Calculated properties

ordered Ga0.75Al0.25P0.75Sb0.25 in Pmm2, No. 25 by rSCAN -> harmonic mean of the directional hole effective masses 0.222 m₀